Simulation summary

Compound	System	Method	Remark	E_seg vs. substitutional solute in bulk Cu (E_seg < 0: segregation favored) [eV]
Si at the Σ13 (320)[001] STGB in fcc Cu	Cu substitutional site, 1.7 Å off the boundary plane, 1 solute/0.69 nm²	r2SCAN	this method missed its lab check	-0.03